Calculated properties

rev-vdW-DF2 gives Mo4TaW in Cmmm (-3% biaxial strain parallel to (010)) a density of states within about 0.2 eV of the Fermi energy of 0.481 states/eV per atom, an E(ε) − E(0) of 49.34 meV atom⁻¹ and an average of the two in-plane principal stresses (tension taken as positive) of -16.95 GPa. DFT-PBEsol gives CoNiTi in Imma a cell volume per atom of 11.9 Å3/atom. r2SCAN+D4 gives SSeTeZn3 in Cc an average electron effective mass of 0.14 m_0. RS-DDH predicts that MgO6Sr5 in C2/m (+3% biaxial (100) strain at constant perpendicular cell length) has a theoretical E_gap of 5.54 eV. HSE12s+SOC predicts that Pd5Ta in Cmmm (+2.4% biaxial (010) strain at constant perpendicular cell length) has a density of states within about 0.2 eV of the Fermi energy of 0.378 states/eV per atom, an E(ε) − E(0) of 21.43 meV atom⁻¹ and an average of the two in-plane principal stresses (tension taken as positive) of 8.819 GPa. DFT-PBEsol predicts that Al4GeO8 in C2/m has a static k value of 8.8. r2SCAN+rVV10 gives Hf2S3TaTe3 in P3m1 a cell volume per atom of 25.1 Å3/atom. AM05 predicts that anatase O2Ti in I41/amd (under +1.5% shear between [100] and [001]) has an E(ε) − E(0) of 0.279 meV atom⁻¹ and a σ_shear of 0.512 GPa. DFT-r2SCAN gives Al3BP3Sb in Pmm2 a cell volume per atom of 20.1 Å3/atom. DFT-r2SCAN gives B2Ba4BrClO6 in P3m1 a lowest q = 0 optical phonon frequency ν_opt (minus sign if imaginary) of 51.95 cm-1, a direction-averaged optical dielectric constant of 3.012, a long-wavelength index of refraction (isotropic average) of 1.736 and a signed birefringence (n_ε − n_ω) of -0.051. B1WC gives Al2Mg2Se3Te2 in P-3m1 a theoretical smallest direct gap of 2.983 eV. DFT-r2SCAN predicts that Ga2MnPt3 in P-3m1 (remark: not the ground state) has a net magnetic moment μ of 0.71 μB/atom. PET-OMat-S (machine-learned potential) gives V3W2 in I4/mmm a C44 of 32.80 GPa, a Hill-averaged Poisson ratio of 0.400, an isotropic aggregate V_P of 4.848 km s⁻¹, an aggregate shear-wave velocity V_S of 1.981 km s⁻¹ and a Θ_D (elastic) of 274.1 K. PET-MAD-S 1.6 (machine-learned potential) gives Li2AgAsS4 in I-42m a bulk elastic modulus of 39 GPa. DFT-PBEsol gives BeCdGe2As4 in I-4 (-1% uniaxial strain along [001]) a theoretical smallest direct gap of 0.395 eV. DFT-PBEsol gives Nb5Ru in P4/mmm (+1.6% [100] uniaxial strain) (remark: without LO-TO splitting) a top zone-centre optical mode of 248 cm-1.